Simulation summary

a-SiO₂ (4.1 OH/nm²), full inhibitor layer of 2,2,6,6-tetramethyl-3,5-heptanedione (enol) (bound by Hthd + OH* → C11H19O2* + H2O), surface cell area 1.45 nm², 1.4 molecules nm⁻² / rev-vdW-DF2//r2SCAN+rVV10 (remark: r2SCAN+rVV10 missed its lab check on layers' densities and losses; one patch of a glass that a learned potential made; the full layer is unfavourable at 200 °C and 100 Pa; the slab has a lower form) / mean reaction energy per molecule: 0.06 eV / reaction energy for reinstating the most weakly bound molecule in the layer: 0.28 eV
clean (110) surface of molybdenum, full inhibitor layer of phenylphosphonic acid (bound by PhPO3H2 → PC6H6O3* + ½ H2), surface cell area 1.54 nm², 2.0 molecules nm⁻² / optB88-vdW//r2SCAN+rVV10 (remark: r2SCAN+rVV10 missed its lab check on layers' densities and losses) / mean reaction energy per molecule: -4.80 eV / reaction energy for reinstating the most weakly bound molecule in the layer: -5.00 eV
clean (0001) surface of ruthenium, full inhibitor layer of pivalic acid (bound by tBuCOOH → C5H9O2* + ½ H2), surface cell area 1.57 nm², 3.8 molecules nm⁻² / rev-vdW-DF2//r2SCAN+rVV10 (remark: r2SCAN+rVV10 missed its lab check on layers' densities and losses) / mean reaction energy per molecule: -1.29 eV / reaction energy for reinstating the most weakly bound molecule in the layer: -0.86 eV